Calculated properties

compound	symmetry	functional	result
Ba3B6O11F2	P21	DFT-r2SCAN	stiffness matrix element C46 12.0 GPa
YCu2Ga5	Immm	DFT-r2SCAN	stiffness matrix element C44 50.3 GPa; stiffness matrix element C55 33.0 GPa; stiffness matrix element C66 47.8 GPa
Co(C4H6N8)(N3)2	P-1	r2SCAN+rVV10	stiffness matrix element C45 2.1 GPa; stiffness matrix element C46 3.4 GPa; stiffness matrix element C56 1.1 GPa
C4H6O3	P21/c	r2SCAN+rVV10	stiffness matrix element C11 24.9 GPa; stiffness matrix element C12 10.6 GPa; stiffness matrix element C13 8.3 GPa; stiffness matrix element C22 29.8 GPa; stiffness matrix element C23 4.5 GPa; stiffness matrix element C33 34.1 GPa
Mg3ZrAu4	P4/mmm	DFT-r2SCAN	stiffness matrix element C11 125 GPa; stiffness matrix element C12 85.3 GPa; stiffness matrix element C13 90.3 GPa; stiffness matrix element C33 124 GPa; stiffness matrix element C44 61.2 GPa; stiffness matrix element C66 53.6 GPa
Lu2Si2O7	P21/c	DFT-r2SCAN	stiffness matrix element C44 70.2 GPa; stiffness matrix element C55 104 GPa; stiffness matrix element C66 94.1 GPa; stiffness matrix element C15 -5.3 GPa; stiffness matrix element C25 -16.1 GPa; stiffness matrix element C35 35.8 GPa
MgMn2B6	Immm	DFT-r2SCAN	stiffness matrix element C44 164 GPa; stiffness matrix element C55 146 GPa; stiffness matrix element C66 141 GPa
BaNi2P2	I4/mmm	DFT-r2SCAN	stiffness matrix element C11 164 GPa; stiffness matrix element C12 15.8 GPa; stiffness matrix element C13 63.3 GPa; stiffness matrix element C33 113 GPa; stiffness matrix element C44 45.6 GPa; stiffness matrix element C66 27.6 GPa
La3SbI3	I4132	r2SCAN+rVV10	stiffness matrix element C11 81.0 GPa; stiffness matrix element C12 8.1 GPa; stiffness matrix element C44 7.4 GPa
Co2GeO3	P-1	r2SCAN+U	stiffness matrix element C44 42.3 GPa; stiffness matrix element C55 43.1 GPa; stiffness matrix element C66 35.8 GPa; stiffness matrix element C14 8.0 GPa; stiffness matrix element C15 -5.0 GPa; stiffness matrix element C16 -3.8 GPa
La6CrGe2S14	P1	DFT-r2SCAN	stiffness matrix element C44 33.4 GPa; stiffness matrix element C55 37.3 GPa; stiffness matrix element C66 36.7 GPa; stiffness matrix element C14 0.0 GPa; stiffness matrix element C15 -0.6 GPa; stiffness matrix element C16 -0.8 GPa
Ba2PtCu6Ga	R-3m	DFT-r2SCAN	stiffness matrix element C11 116 GPa; stiffness matrix element C12 63.0 GPa; stiffness matrix element C13 52.3 GPa; stiffness matrix element C33 106 GPa; stiffness matrix element C44 25.5 GPa; stiffness matrix element C14 -18.4 GPa
Na3AlF6 (sodium hexafluoroaluminate)	P21/c	DFT-r2SCAN	stiffness matrix element C11 97.3 GPa; stiffness matrix element C12 43.4 GPa; stiffness matrix element C13 31.1 GPa; stiffness matrix element C22 112 GPa; stiffness matrix element C23 32.6 GPa; stiffness matrix element C33 103 GPa
Nb2MoRh	P4/mmm	DFT-r2SCAN	stiffness matrix element C11 339 GPa; stiffness matrix element C12 187 GPa; stiffness matrix element C13 160 GPa; stiffness matrix element C33 355 GPa; stiffness matrix element C44 68.7 GPa; stiffness matrix element C66 62.7 GPa
Sr3Ag2	R-3	DFT-r2SCAN	stiffness matrix element C11 33.0 GPa; stiffness matrix element C12 13.8 GPa; stiffness matrix element C13 17.0 GPa; stiffness matrix element C33 43.8 GPa; stiffness matrix element C44 10.6 GPa; stiffness matrix element C14 -2.4 GPa
C25H24AgN8O3P	P1	r2SCAN+rVV10	stiffness matrix element C45 -0.4 GPa; stiffness matrix element C46 1.1 GPa; stiffness matrix element C56 0.0 GPa
ScVN2	R-3m	DFT-r2SCAN	stiffness matrix element C11 466 GPa; stiffness matrix element C12 127 GPa; stiffness matrix element C13 117 GPa; stiffness matrix element C33 497 GPa; stiffness matrix element C44 190 GPa; stiffness matrix element C14 5.5 GPa
La3Sb2Se	Immm	r2SCAN+rVV10	stiffness matrix element C11 107 GPa; stiffness matrix element C12 16.9 GPa; stiffness matrix element C13 62.6 GPa; stiffness matrix element C22 155 GPa; stiffness matrix element C23 16.1 GPa; stiffness matrix element C33 107 GPa
YMgInSn	Pmmm	DFT-r2SCAN	stiffness matrix element C11 116 GPa; stiffness matrix element C12 43.9 GPa; stiffness matrix element C13 39.0 GPa; stiffness matrix element C22 93.0 GPa; stiffness matrix element C23 36.1 GPa; stiffness matrix element C33 83.9 GPa
HfMnCo2Ir2Ga2	P-4m2	DFT-r2SCAN	stiffness matrix element C11 324 GPa; stiffness matrix element C12 97.2 GPa; stiffness matrix element C13 171 GPa; stiffness matrix element C33 266 GPa; stiffness matrix element C44 120 GPa; stiffness matrix element C66 52.1 GPa
CuSe6F2	P-1	r2SCAN+rVV10	stiffness matrix element C44 16.5 GPa; stiffness matrix element C55 9.5 GPa; stiffness matrix element C66 7.7 GPa; stiffness matrix element C14 -1.0 GPa; stiffness matrix element C15 2.5 GPa; stiffness matrix element C16 -1.0 GPa
C11H15N3O3	P21	r2SCAN+rVV10	stiffness matrix element C44 8.2 GPa; stiffness matrix element C55 8.7 GPa; stiffness matrix element C66 5.5 GPa; stiffness matrix element C15 1.9 GPa; stiffness matrix element C25 -1.9 GPa; stiffness matrix element C35 0.6 GPa
BaSrAs4	Pm	r2SCAN+rVV10	stiffness matrix element C11 76.2 GPa; stiffness matrix element C12 35.1 GPa; stiffness matrix element C13 34.5 GPa; stiffness matrix element C22 83.4 GPa; stiffness matrix element C23 31.8 GPa; stiffness matrix element C33 59.4 GPa
BaCuP	P63/mmc	DFT-r2SCAN	stiffness matrix element C11 125 GPa; stiffness matrix element C12 32.8 GPa; stiffness matrix element C13 35.8 GPa; stiffness matrix element C33 113 GPa; stiffness matrix element C44 35.9 GPa
C14H14N8NiO2	P21/c	r2SCAN+rVV10	stiffness matrix element C46 -8.1 GPa
CoMnSe2	P-4m2	r2SCAN+rVV10	stiffness matrix element C11 54.6 GPa; stiffness matrix element C12 17.6 GPa; stiffness matrix element C13 15.6 GPa; stiffness matrix element C33 23.5 GPa; stiffness matrix element C44 13.2 GPa; stiffness matrix element C66 26.5 GPa
ScMn2Al10	Cmcm	DFT-r2SCAN	stiffness matrix element C11 189 GPa; stiffness matrix element C12 42.1 GPa; stiffness matrix element C13 44.6 GPa; stiffness matrix element C22 209 GPa; stiffness matrix element C23 40.1 GPa; stiffness matrix element C33 184 GPa
RhAl4Ge	I41/amd	DFT-r2SCAN	stiffness matrix element C11 150 GPa; stiffness matrix element C12 83.5 GPa; stiffness matrix element C13 74.7 GPa; stiffness matrix element C33 180 GPa; stiffness matrix element C44 63.5 GPa; stiffness matrix element C66 71.4 GPa
CaSn2O5	P-1	DFT-r2SCAN	stiffness matrix element C45 12.1 GPa; stiffness matrix element C46 7.1 GPa; stiffness matrix element C56 6.6 GPa
CH6CaN2O10Re2	P-1	r2SCAN+rVV10	stiffness matrix element C45 -2.3 GPa; stiffness matrix element C46 -0.7 GPa; stiffness matrix element C56 -1.9 GPa
AuCu3-type ThSn3	-	DFT-r2SCAN	stiffness matrix element C11 97.7 GPa; stiffness matrix element C12 62.5 GPa; stiffness matrix element C44 39.7 GPa
Ca2Fe3B5	C2	DFT-r2SCAN	stiffness matrix element C46 5.2 GPa